| Compound | Case | Functional | Remark | Result |
|---|---|---|---|---|
| surface dissociation step CHCCHCHCHC* + * → CCHCHCHCC* + H* on Al/Ru-terminated RuAl(110) | - | rev-vdW-DF2 | - | breaking C-H bond distance at the TS 1.44 Å; TS imaginary mode frequency with a frozen slab (absolute value) 685 cm-1; net charge on the adsorbate at the saddle point (Bader partitioning) -1.27 e; ZPE correction to Ea,fwd -0.13 eV |
| the reaction cyclo[C(O)CCHCHCHCH]* + O* → cyclo[C(O)CCCHCHCH]* + OH* on Ir(100) | - | rev-vdW-DF2 | the barrier may be too low, as DFT didn't follow the whole path | breaking C-H bond distance at the TS 1.60 Å; H-O bond length in the transition state (forming bond) 1.08 Å; TS imaginary mode frequency with a frozen slab (absolute value) 212 cm-1; net charge on the adsorbate at the saddle point (Bader partitioning) -1.16 e; ZPE correction to Ea,fwd -0.10 eV |
| reaction MoO2(acac)2* → MoO2(CH3C(O)CC(CH3)O)(acac)* + H* on Mo(110) precovered with 4.6 H per nm² | 1.75 nm² cell, acac: acetylacetonate | rev-vdW-DF2 | - | breaking C-H bond distance at the TS 1.57 Å; TS imaginary mode frequency with a frozen slab (absolute value) 1131 cm-1; net charge on the adsorbate at the saddle point (Bader partitioning) -2.79 e; ZPE correction to Ea,fwd -0.16 eV |